According to r²SCAN on HSE06 geometries, Ge on La's site next to a vacancy of O in hexagonal La2O3 (space group P-3m1) (charge 0, spin 1/2, on the O site with 4 La at a mean 2.39 Å, about Cs symmetry, nucleus: La with 6 O at 2.36 to 2.56 Å, 3.97 Å from the atom with the most spin, mean of 2 alike) (remark: this charge is never the stable one; the isotropic part lacks core polarization) has an isotropic part of the ¹³⁹La hyperfine tensor of 32.4 MHz and an anisotropic ¹³⁹La hyperfine coupling constant b (A∥ = a + 2b) of 5.22 MHz.